- In3Ga2ScN6 [Pmm2]: GFN1-xTB (tight binding) mixing energy relative to Ga5ScN6 and In5ScN6 in the Pmm2 structure -149.1 meV/atom